Simulation summary

Crystal, System, Theory, Remark, C 1s core-level shift (CLS) from the line of C with bonds to 3 H and to C in gas-phase SiH3(NiPr2) [eV], "C 1s chemical shift in the initial-state approximation, referenced to carbon bonded to 3 H and one C in the free SiH3(NiPr2) molecule [eV]", "Relaxation contribution to the C 1s chemical shift, referenced to carbon bonded to 3 H and one C in the free SiH3(NiPr2) molecule [eV]"
bare m-HfO2(-111) surface, "C atom (bonded to 3 H and C; 2.1 Å above the adsorbate-free surface's top heavy atom; one of 2 alike) of intact adsorbed SiH3(NiPr2), adsorption density 0.76 nm⁻²", r²SCAN ΔSCF on r²SCAN+rVV10 geometries, "not checked against measurements; at best metastable, as a reacted form is lower", -0.33, 0.81, -1.14